Sn2SbS2I3 in Cmcm, +2% equibiaxial strain in (010) / rev-vdW-DF2 / calculated minimum vertical band gap: 0.679 eV [observed: unstrained Sn2SbS2I3 (orthorhombic, Cmcm): band gap = 1.77 eV]
Pt2Ge (platinum germanide) in P63/mmc, under 5 GPa / DFT (PBEsol) / DOS within ~0.2 eV of EF: 0.590 states/eV per atom
Y2CdZrO6 (yttrium cadmium zirconium oxide) in P21/c / DFT (PBEsol) / electron band mass: 0.50 m₀
TiO2 in P42/mnm, on the lattice of GeO2 / GW (G₀W₀@PBE) / calculated E_gap: 3.49 eV [observed: unstrained TiO2 (rutile, P42/mnm): band gap = 3.0 eV (direct)]